Calculated properties

formula	system	method	remark	result
W(110) (clean surface)	reaction HfCp(OMe)3 → C8H13HfO3* + H* (by C-H scission; HfCp(OMe)3 = (cyclopentadienyl)trimethoxohafnium) at a full inhibitor layer of acetic acid (bound by AcOH → C2H3O2* + ½ H2; 7.4 per nm²), less one molecule per cell,, surface cell area 1.48 nm², p = 10 Pa	transition-state theory on rev-vdW-DF2//r2SCAN+rVV10	not checked against measurements; with estimated vibrations	Arrhenius activation energy for reaction from the adsorbed state (250 °C) 1.51 eV; log10 of the rate constant from the adsorbed state in s⁻¹ at 250 °C -7.5; base-10 logarithm of the reactive sticking coefficient, 250 °C -25.0
amorphous Ta2O5 surface with an OH density of 4.7 nm⁻²	reaction [C4H9O3P]H* + MoO2Cl2 → [C4H9O3P]MoO2Cl* + HCl at a full inhibitor layer of butylphosphonic acid (bound by BuPO3H2 + OH* → PC4H10O3* + H2O; 4.7 per nm²), surface cell area 1.27 nm², p = 10 Pa	transition-state theory on rev-vdW-DF2//r2SCAN+rVV10	not checked against measurements; one patch of a glass that a learned potential made; the slab has a lower form; with estimated vibrations	Arrhenius activation energy for reaction from the adsorbed state (400 °C) 1.23 eV; log10 of the rate constant from the adsorbed state in s⁻¹ at 400 °C 3.4; log10(k_rev/s⁻¹) at 400 °C 12.5; base-10 logarithm of the reactive sticking coefficient, 400 °C -11.1
amorphous Si3N4 with 4.3 NH2 and 4.3 NH per nm²	reaction N-H* + HfCp2Me2 → N-Hf(C5H5)2Me* + CH4 (HfCp2Me2 = bis(cyclopentadienyl)dimethylhafnium) at a full inhibitor layer of butanal (bound by butanal → C4H8O*; 0.9 per nm²), 1.16 nm² cell, gas at 10 Pa	transition-state theory on ωB97M-V//r2SCAN+rVV10	not checked against measurements; its edge-sharing tetrahedra may be unusually reactive; one patch of a glass that a learned potential made; the slab has a lower form; with estimated vibrations	Arrhenius activation energy for reaction from the adsorbed state (250 °C) 0.97 eV; log10 of the rate constant from the adsorbed state in s⁻¹ at 250 °C 1.5; log10(k_rev/s⁻¹) at 250 °C -9.1; log10 of the rate coefficient for desorption of the gaseous product in s⁻¹ at 250 °C 12.4; base-10 logarithm of the reactive sticking coefficient, 250 °C -7.7
Cu(111) (clean surface)	reaction Hthd → thd* + H* (by O-H scission; Hthd = 2,2,6,6-tetramethyl-3,5-heptanedione (enol)), surface cell area 1.48 nm², p = 10 Pa	transition-state theory on rev-vdW-DF2//r2SCAN+rVV10	this method missed its lab check on sticking probabilities	Arrhenius activation energy for reaction from the adsorbed state (250 °C) 0.98 eV; log10 of the rate constant from the adsorbed state in s⁻¹ at 250 °C 3.8; log10(k_rev/s⁻¹) at 250 °C 4.6; base-10 logarithm of the reactive sticking coefficient, 250 °C -7.3